BEEF-vdW gives HfV$_{2}$P [Cmcm] a density of states within about 0.2 eV of the Fermi level of 0.498 states/eV per atom.
r2SCAN gives a substitutional tungsten impurity at the molybdenum site (W$_{\mathrm{Mo}}$) (site 2 of 3) in NbVMo$_{6}$ [P4/mmm] (substituted fraction x = 1/24) a lattice constant a of 4.450 Å, a lattice constant c of 6.297 Å, a mean distance from the doped site to its 8 nearest neighbours of 2.744 Å and a change in volume per atom of 0.045 %.
HSE06 gives the (010) facet of Sc$_{3}$Co$_{2}$Si$_{4}$ [C2/m] (7.8 Å thick layer) (remark: doubtful: it includes the strain energy of another functional's geometry) a surface energy of 2.05 J/m².
r2SCAN+D3(BJ) gives YAgSSe [R-3m] a hole mass (harmonic mean over directions) of 1.091 m_e.
PET-OMat-S (machine-learned potential) predicts that alpha-manganese monosulfide [Fm$\bar{3}$m] has a bulk modulus of 62 GPa. Experiment gives it a bulk modulus of 72 GPa.
PBEsol gives the (010) facet of La$_{3}$Pd$_{2}$Sn$_{4}$ [C2/m] (7.0 Å thick layer) a theoretical band gap of 0.00 eV.
r2SCAN+SOC predicts that the (110) facet of TaMo [P4mm] (4.5 Å thick layer) has a work function of 4.55 eV.
r2SCAN predicts that the (100) surface of CsCuF3 [P4/mbm] (12.9 Å film) has an ionization energy of 6.41 eV.
PBEsol gives the (11$\bar{2}$0) facet of MoSiC$_{2}$ [R3m] (7.7 Å thick layer) a theoretical band gap of 0.00 eV.
r2SCAN+rVV10 gives SnSi [P2$_{1}$] a median energy of the optical transitions of 2.421 eV.
rSCAN gives Ag$_{25}$Ge$_{2}$ [R$\bar{3}$m] (far configuration) (remark: doubtful) a density of states within about 0.4 eV of the Fermi level of 0.225 states/eV per atom.
HSE06 predicts that the (110) facet of Sc$_{2}$RuCo [P4/mmm] (8.8 Å thick layer) has a work function of 3.96 eV.
PBEsol gives the (010) facet of MnIr$_{2}$Ni$_{6}$ [P$\bar{1}$] (8.5 Å thick layer) (remark: not the ground state; doubtful: the cell isn't fully relaxed) a surface energy of 2.92 J/m².
HSE06 gives a neutral antimony vacancy defect (VSb) (site 2 of 2) in In$_{2}$Al$_{5}$As$_{5}$Sb$_{2}$ [Cm] (42 atoms per supercell) a theoretical gap between filled and empty levels of 0.000 eV and a largest spin moment on one atom of 0.189 μB.
PET-OMat-S+D3(BJ) (machine-learned potential) gives a neutral Sb interstitial in InGaAl3Sb5 [Imm2] (50-atom cell, from the pure elements) a formation energy of 2.63 eV.
r2SCAN predicts that a neutral aluminum vacancy defect (VAl) (next to 6 Al and 6 Zr) in Zr$_{2}$Ta$_{2}$AlC$_{3}$ [P3m1] (48-atom simulation cell, with respect to the elemental phases) has a formation energy of 3.18 eV.